Computed values

We ran r2SCAN meta-GGA on a substitutional Cu impurity at the Ga site in cubic GaP and found that its d_min(Cu–P), q = -1 is 2.26 angstrom, its Cu off-site displacement, q = -1 is 0.02 angstrom, its d_min(Cu–P), q = -2 is 2.25 angstrom and its Cu off-site displacement, q = -2 is 0.01 angstrom.